[HSE06 hybrid DFT] melilite-type Sr2CuSi2O7, substitutional N on the O site (site 1 of 3), 7.14% N doping: unit-cell parameter a = 8.142 Å, c = 5.122 Å, ⟨dNN⟩ (dopant site, 2-fold coordination) = 1.731 Å, atomic volume change ΔΩ/Ω0 = 1.361 %
[r2SCAN meta-GGA] Y2Sc4InN7 (C2/m): unit-cell parameter a = 14.31 Å, cell parameter along the b axis = 3.291 Å, c = 8.016 Å